Calculated properties

GGA-PBEsol gives monoclinic germanium dioxide(001) (P21/c) (4.4 Å thick layer) a VBM depth below vacuum of 7.12 eV. r2SCAN+SOC predicts that Ca2Pd6Ge3(10-10) (P-62m) (6.3 Å thick layer) has a density of states within about 0.2 eV of the Fermi energy of 0.447 states/eV per atom. r²SCAN gives Zr substituting for Ca in CaAg2 (Imma) (1 in 8) (remark: doubtful) a ΔE_sub of 1.78 eV. HSE06 predicts that CsBaIrH6 (F-43m) (remark: doubtful) has a harmonic average of the effective mass of holes over crystal directions of 8.893 m_e.